{"compound": "InP", "system": "indium-site platinum, lowest-energy configuration for each charge state", "method": "DD-r2SCAN", "remark": "the spin is unsure", "V_rel (q = +1, EF = VBM) [Å³]": -12.8, "defect relaxation volume in charge state +1 at EF = E_CBM [Å³]": 1.2, "minimum dE_f/dε over defect orientations for biaxial tensile strain in the (001) plane, q = +1, EF at the VBM [meV/%]": -15, "largest (most positive) strain derivative of the formation energy among defect orientations, (001) biaxial tension, charge state +1, Fermi level at the valence band maximum [meV/%]": 85, "rate of change of the formation energy with uniaxial-stress tensile strain along [110], q = +1, Fermi energy at the valence band edge, lowest value over orientations [meV/%]": -7, "maximum strain derivative of the defect formation energy over orientations, uniaxial tension along [110], charge state +1, Fermi level at the VBM [meV/%]": 42}
{"compound": "hafnon (HfSiO₄)", "system": "interstitial hydrogen complexed with oxygen-site nitrogen, lowest-energy configuration for each charge state", "method": "DD-r2SCAN", "remark": "not checked against measurements", "V_rel (q = 0) [Å³]": 3.1, "formation energy sensitivity to equibiaxial tensile strain in the (001) plane for the defect with charge 0, ∂E_form/∂ε [meV/%]": -69, "strain sensitivity of the defect formation energy under [100] uniaxial tensile stress, signed minimum over orientations (q = 0) [meV/%]": -53, "rate of change of the formation energy with uniaxial-stress tensile strain along [100], q = 0, highest value over orientations [meV/%]": -12}
{"compound": "baddeleyite (ZrO₂)", "system": "zirconium-site gallium complexed with oxygen-site carbon, lowest-energy configuration for each charge state", "method": "r²SCAN", "remark": "not checked against measurements", "V_rel (q = -3, EF = VBM) [Å³]": 12.8, "defect relaxation volume in charge state -3 at EF = E_CBM [Å³]": 12.4, "dΔE_f/dε for (001) in-plane biaxial strain (positive in tension), q = -3, εF = 0 at the VBM [meV/%]": -156, "strain coefficient of the formation energy for uniaxial stress along [100], tension positive, charge state q = -3, EF = VBM [meV/%]": -205}
{"compound": "ZnSe", "system": "interstitial hydrogen complexed with selenium-site nitrogen, lowest-energy configuration for each charge state", "method": "DD-r2SCAN", "remark": "not checked against measurements", "V_rel (q = 0) [Å³]": -11.4, "formation energy sensitivity to equibiaxial tensile strain in the (001) plane for the defect with charge 0, ∂E_form/∂ε [meV/%]": 39, "strain sensitivity of the defect formation energy under [110] uniaxial tensile stress, signed minimum over orientations (q = 0) [meV/%]": 1, "rate of change of the formation energy with uniaxial-stress tensile strain along [110], q = 0, highest value over orientations [meV/%]": 39}
{"compound": "MgO", "system": "magnesium-site titanium complexed with oxygen-site nitrogen, lowest-energy configuration for each charge state", "method": "HSE", "remark": "not checked against measurements", "V_rel (q = -1, EF = VBM) [Å³]": 8.1, "defect relaxation volume in charge state -1 at EF = E_CBM [Å³]": -2.2}
{"compound": "GaSb", "system": "interstitial boron, in the lowest-energy configuration along its migration path", "method": "HSE", "remark": "a rival form or path lies close; not checked against measurements", "V_rel (q = +1, EF = VBM) [Å³]": 12.7, "defect relaxation volume in charge state +1 at EF = E_CBM [Å³]": 37.2}
{"compound": "GaN", "system": "gallium-site germanium complexed with gallium-site iron, lowest-energy configuration for each charge state", "method": "DD-r2SCAN", "remark": "not checked against measurements", "V_rel (q = 0) [Å³]": 1.7, "formation energy sensitivity to equibiaxial tensile strain in the (001) plane for the defect with charge 0, ∂E_form/∂ε [meV/%]": -43, "strain sensitivity of the defect formation energy under [100] uniaxial tensile stress, signed minimum over orientations (q = 0) [meV/%]": -25, "rate of change of the formation energy with uniaxial-stress tensile strain along [100], q = 0, highest value over orientations [meV/%]": -3}
{"compound": "Co", "space_group": "Fm3̄m", "system": "interstitial phosphorus, ferromagnetic, other low-energy site, P coordinated by 6 Co, host Co relaxed off lattice sites, 1.32 Å from the nearest ideal Co site", "method": "RPBE", "remark": "rough, from a coarse k-mesh", "relaxation volume ΔV_rel [Å³]": 15.5}
{"compound": "monoclinic Ga₂O₃", "system": "oxygen vacancy defect complexed with oxygen-site sulfur, lowest-energy configuration for each charge state", "method": "r²SCAN", "remark": "not checked against measurements", "V_rel (q = +2, EF = VBM) [Å³]": 15.2, "defect relaxation volume in charge state +2 at EF = E_CBM [Å³]": 29.6, "dΔE_f/dε for (001) in-plane biaxial strain (positive in tension), q = +2, εF = 0 at the VBM [meV/%]": -145, "strain coefficient of the formation energy for uniaxial stress along [100], tension positive, charge state q = +2, EF = VBM [meV/%]": 20}
{"compound": "hexagonal La₂O₃", "space_group": "P3̄m1", "system": "interstitial palladium, in the lowest-energy configuration along its migration path", "method": "HSE", "remark": "a rival form or path lies close; not checked against measurements", "V_rel (q = +2, EF = VBM) [Å³]": 21.9, "defect relaxation volume in charge state +2 at EF = E_CBM [Å³]": 23.5}
{"compound": "CdTe", "system": "cadmium-site bismuth, lowest-energy configuration for each charge state", "method": "HSE", "remark": "not checked against measurements", "V_rel (q = +1, EF = VBM) [Å³]": 23.5, "defect relaxation volume in charge state +1 at EF = E_CBM [Å³]": 37.2, "dΔE_f/dε for (001) in-plane biaxial strain (positive in tension), q = +1, εF = 0 at the VBM [meV/%]": -41, "strain coefficient of the formation energy for uniaxial stress along [110], tension positive, charge state q = +1, EF = VBM [meV/%]": -20}
{"compound": "rutile SnO₂", "space_group": "P4₂/mnm", "system": "oxygen vacancy defect complexed with tin-site zinc, lowest-energy configuration for each charge state", "method": "HSE", "remark": "not checked against measurements", "V_rel (q = +1, EF = VBM) [Å³]": 2.2, "defect relaxation volume in charge state +1 at EF = E_CBM [Å³]": 11.0}